Calculated properties

Task: estimate the EAM (force field) result for WAu4 in R-3m.
Answer: bulk modulus 166 GPa